DFT results

formula; space group; case; functional; volume [Å3/atom]
GaB7N4P4; Pmm2; at 1 GPa; GFN1-xTB (tight binding); 12.3